compound & symmetry & method & mean atomic volume [Å3/atom] \\
\hline
Sn3Ag2Ni & P3m1 & r2SCAN & 21 \\